ilmenite-type cadmium metastannate(11-20) surface, 5.5 Å slab; PBE0@PBE; computed band-gap energy 3.4 eV [observed: bulk CdSnO3 (ilmenite, R-3): band gap = 3.07 eV]
Hf2SiGeO8 in P-1, No. 2; PBE0@PBE; computed band-gap energy 5.5 eV
B20 CoSi in P213, (001) surface, 8.8 Å film; PW91; computed band-gap energy 0.0 eV
Ru, (111) film, about 11 Å thick; DFT (r2SCAN); computed band-gap energy 0.0 eV